Calculated properties

Formula	Symmetry	Functional	Remark	Calculated band gap with spin-orbit coupling [eV]
orthorhombic Ra₂HgF₈	Immm, No. 71	r2SCAN	-	0.00
orthorhombic Mn₃Pt₅	Cmmm, No. 65	r2SCAN	-	0.00
monoclinic TaSbSe₄	C2/m, No. 12	HSE06	-	0.00
monoclinic Cs₃Tl₂NpSe₆	C2/m, No. 12	r2SCAN+rVV10	-	0.00
orthorhombic Ba₂HgF₈	Immm, No. 71	r2SCAN	-	0.00
trigonal Y₃As₂Te	P3̄m1, No. 164	r2SCAN+rVV10	-	0.00
monoclinic ZrTeS	Pm, No. 6	HSE06	-	0.00
rhombohedral Hg₂TeSe	R3m, No. 160	HSE06	-	0.00
hexagonal Sr₂PtAuP₂	P6̄m2, No. 187	r2SCAN	-	0.00
Ti2RhIr	Cmcm	r2SCAN	-	0.00
monoclinic Au₄Ga₂Bi₃	C2/m, No. 12	r2SCAN	-	0.00
tetragonal HfNb₂Pd₉	I4/mmm, No. 139	r2SCAN	-	0.00
tetragonal MnPt₄Cu₄	I4/mmm, No. 139	r2SCAN	-	0.00
LaNiRhSn2	P4/nmm	r2SCAN	-	0.00
Ba8IrPt2In	P2/m	r2SCAN	-	0.00
orthorhombic Na₃Y(CO₃)₃	Ama2, No. 40	HSE06	-	6.92
monoclinic Sr₂AuAs₂	C2/m, No. 12	HSE06	-	0.00
tetragonal Pa₂InSb₃	P4̄m2, No. 115	r2SCAN+rVV10	-	0.00
monoclinic BaIr₂SnSb	P2₁/m, No. 11	r2SCAN	-	0.00
rhombohedral Cs₃Rb₄KF₈	R3̄m, No. 166	HSE06	-	7.34
orthorhombic ScZrPdAu	Pmm2, No. 25	r2SCAN	-	0.00
trigonal Pt₂SnS₃	P3̄m1, No. 164	HSE06	-	0.00
trigonal BiRhTiO₆	P312, No. 149	HSE06	-	0.00
rhombohedral Sc₄AgAu₂Ga	R3̄m, No. 166	r2SCAN	-	0.00
Pd2PtTe6	C2/m	HSE06	-	0.00
monoclinic MgAu₄Al	C2/m, No. 12	r2SCAN	-	0.00
hexagonal ScCuSn	P6̄2m, No. 189	HSE06	-	0.00
FeRhIr2	C2/m	r2SCAN	-	0.00
Sn2TeSe	R3m	r2SCAN+rVV10	-	0.00
tetragonal La₂PdPt₃As₄	P4̄m2, No. 115	r2SCAN	-	0.00
hexagonal PrMgPt	P6̄2m, No. 189	r2SCAN	4f levels left out	0.00
monoclinic Hf₄CoPdP₂	Pm, No. 6	r2SCAN	-	0.00